Simulation summary

MACE-MPA-0 (machine-learned potential) run on MgPb2S2Se (Imm2) finished: E_f = -0.76 eV per atom
RPBE run on Pb3ZrTi2O9 (Pmm2, #25) (remark: doubtful: it includes the strain energy of another functional's geometry) finished: E_f = -2.20 eV per atom